Computed values

1. Na4IrO4 (I4/m): PW91 magnetic moment per atom 0.33 μ_B/atom